First-principles data

BLYP gives Ir replacing Ru in B20 RuSi (1 of 16 replaced) (remark: doubtful) a cell spin magnetic moment of 0.473 μB and a highest spin magnetic moment among all atomic sites of 0.053 μB. MVS predicts that Ag9In2Bi (space group #123) has an electronic density of states near the Fermi level (within about 0.4 eV) of 0.273 states/eV per atom. r2SCAN gives Ta2CoAl3 (space group P63/mmc) a C33 of 356.6 GPa, a C44 of 134.4 GPa, a Poisson's ratio (Hill) of 0.223, a polycrystalline longitudinal elastic wave velocity vl of 6.097 km/s, a polycrystalline transverse sound velocity of 3.639 km/s and a Debye temperature from elastic wave velocities of 491.7 K. PBEsol predicts that Lu replacing Mo in MoIr3 (space group #194) (1 of 6 replaced) has a substitutional energy of -0.83 eV. DD-r2SCANH predicts that the neutral F vacancy in Rb2ReFCl5 (space group #107) (36 atoms per supercell) (remark: doubtful: the result may have an error that comes from the set-up or the analysis) has a highest spin magnetic moment among all atomic sites of 2.743 μB. PBEsol predicts that the (110) surface of Pd4In3Al (space group P4/mmm) (4.4 Å film) (remark: doubtful) has an electronic density of states near the Fermi level (within about 0.2 eV) of 0.447 states/eV per atom. HSE06 predicts that the (10-10) face of LiCl (space group #194) (thickness t = 12.3 Å) has a surface energy per unit area of 0.25 J/m^2. r2SCAN predicts that the (001) face of Mg5Pt6In (space group #71) (thickness t = 12.5 Å) has an electronic density of states near the Fermi level (within about 0.2 eV) of 0.370 states/eV per atom. HISS predicts that the (10-10) face of Zr3FeAl3Si2 (space group #189) (thickness t = 22.8 Å) has an electron work function of 3.60 eV. r2SCAN gives Hg replacing Al (site 1 of 2) in Ta2Ru5Al3 (space group #2) (1 of 9 replaced) (remark: doubtful) a substitutional energy of 3.46 eV. PBEsol predicts that neutral antisite Hf on the Sc sublattice (site 2 of 4) in MgSc6HfO12 (space group #5) (40 atoms per supercell) has a cell spin magnetic moment of 1 μB and a highest spin magnetic moment among all atomic sites of 0.159 μB. LDA predicts that the (001) surface of PtNiZn3 (space group C2/c) (8.6 Å film) has an electronic density of states near the Fermi level (within about 0.2 eV) of 0.400 states/eV per atom. HSE06 predicts that the (11-20) face of CaCdPH (space group #186) (thickness t = 8.4 Å) has an electron affinity χ of 2.43 eV. PBEsol gives a (110) slab of MgC2 (approximately 14 Å thick) a lattice parameter a of 4.909 angstrom, a lattice parameter b of 5.546 angstrom, a mean nearest-neighbour distance of 1.552 angstrom and a vertical distance between the top and bottom atoms of 12.36 angstrom. r2SCAN predicts that Al replacing Sn in a sheet of NbSn2S6 (1 of 8 replaced) has an electron work function of 6.14 eV. PBEsol predicts that a neutral Mn-on-Sr antisite in SrCaMnO4 (space group I4mm) (28-atom cell, from the pure elements) has a formation energy E_f of 4.66 eV. PBEsol predicts that a neutral Se vacancy (next to 4 Cd) in Cd4ZnS3Se2 (space group Cm) (30-atom cell, from the pure elements) has a formation energy E_f of 2.47 eV. rMS-RPBEl gives neutral interstitial F in YScO3 (space group #148) (40 atoms per supercell, pure elements as reference) (remark: doubtful: it includes the strain energy of another functional's geometry) a formation energy E_f of -0.31 eV. PBEsol predicts that W2Mo5CrN8 (space group #156) has a C33 of 813.5 GPa, a C44 of 226.4 GPa and a Poisson's ratio (Hill) of 0.249. rVV10 gives Ge8SnSe7 (space group P1) (close pair) an E(pair) − E(isolated defects) of -0.495 eV. r2SCAN+SOC predicts that N replacing C (next to 2 Ta and 4 Ti) in Ti5Ta3C4 (space group #8) (1 of 8 replaced) (remark: doubtful: it includes the strain energy of another functional's geometry) has a substitutional energy of -1.46 eV. r2SCAN+rVV10 gives the (001) surface of VCr3 (space group Cmcm) (4.0 Å film) an electron work function of 4.74 eV. r2SCAN+SOC gives KTlAu2Te2 (space group #164) a cell volume per atom of 30.6 Å³/atom. HSE06 gives the (11-20) surface of Rh2Sn3 (space group P63/mmc) (4.2 Å film) an electronic density of states near the Fermi level (within about 0.2 eV) of 0.665 states/eV per atom. HSEsol predicts that a sheet of Sb2SSe2 (space group R-3m) (1 layer) has an electron affinity χ of 4.86 eV. AM05 predicts that Cs2Fe4SbP3 (space group #38) (remark: doubtful: it includes the strain energy of another functional's geometry) has a formation energy referenced to the I4/mmm phases of CsFe2P2 and CsFe2Sb2 of 28.73 meV per atom. LDA predicts that Ti4CSb2 (space group #139) has a computed band gap Eg of 0.00 eV. HSE06 gives As replacing Te (site 3 of 5) in Ge7S2Te5 (space group #8) (1 of 15 replaced) a substitutional energy of 0.61 eV. WC predicts that Mg2Ge3O8 (space group #12) has an orientationally averaged effective hole mass (harmonic average) of 2.568 mₑ. rVV10 gives Zr4Se2TeS5 (space group #8) a B0 of 34 GPa. r2SCAN+SOC gives neutral antisite W on the Nb sublattice (site 4 of 6) in Nb14WRh (space group #65) (32 atoms per supercell) an electronic density of states near the Fermi level (within about 0.4 eV) of 1.009 states/eV per atom. r2SCAN gives neutral antisite Mo on the Si sublattice (next to 8 Mo and 2 Si) in TaMo4Si3 (space group #15) (32 atoms per supercell) an average outward breathing displacement of the defect's nearest neighbours of 0.047 angstrom and a greatest distance moved by any host atom of 0.062 angstrom.